Simulation summary

At the a collision-limit estimate on r2SCAN-D4//PBE0-D3(BJ) level, the gas-phase reaction RuCpEt(CO)2 → RuCpEt(CO) + CO (remark: not checked against measurements) shows a log₁₀ of the upper-bound high-pressure-limit rate coefficient in s⁻¹ at 200 °C of -1.4, a log₁₀ of the upper-bound high-pressure-limit rate coefficient in s⁻¹ at 300 °C of 2.0 and a log₁₀ of the upper-bound high-pressure-limit rate coefficient in s⁻¹ at 400 °C of 4.3.

At the a collision-limit estimate on PBE0-D3(BJ) level, the gas-phase reaction Hf(OMe)4(OMe2) → Hf(OMe)4 + Me2O (remark: not checked against measurements; at the collision or kT/h limit) shows a log₁₀ of the upper-bound high-pressure-limit rate coefficient in s⁻¹ at 200 °C of 13.0 and a log₁₀ of the upper-bound high-pressure-limit rate coefficient in s⁻¹ at 300 °C of 13.1.